hydroxylated monoclinic HfO2(001), with 7.6 bridging OH per nm², Hf atom (in Cl2HHfO; bonded to O and 2 Cl, and to 3 O of the surface) of the adsorbed product of the step O-HfCl3* + H2O → O-HfCl2(OH)* + HCl (earlier: HfCl4 binds at O-H and loses Cl as HCl), coverage 0.95 per nm²; r2SCAN ΔSCF on r2SCAN+rVV10 geometries (remark: not checked against measurements; the product may have lower forms; less sure for a transition metal in a compound); Hf 4f7/2 binding energy shift relative to Hf bonded to 4 Cl in gas-phase HfCl4: -2.38 eV; ΔBE_initial(Hf 4f7/2) vs. Hf bonded to 4 Cl in HfCl4(g): -1.35 eV; Hf 4f7/2 core-level shift minus its initial-state part, relative to Hf bonded to 4 Cl in gas-phase HfCl4: -1.03 eV